Computed values

r2SCAN, of the electrons alone, at long wavelengths predicts that Be(N3)Cl (P2/c) has a refr. index of 1.680 and a n_max − n_min of 0.291.
DFT (r2SCAN) predicts that Na2O6Zr (P-62m, #189) has a net spin moment of 0.00 μB/atom.
isotropic Eliashberg theory in PBEsol predicts that beta-thorium disilicide has a superconducting Tc within the isotropic approximation to Eliashberg theory of 0.2 K. Experiment gives ThSi2 (P6/mmm) a superconducting temperature of 2.4 K (β).
PBEsol, at 300 K with vibrations gives BeCHo2O6 (R32, #155) a PBEsol volume at 300 K including vibrational effects of 12.15 Å³ per atom.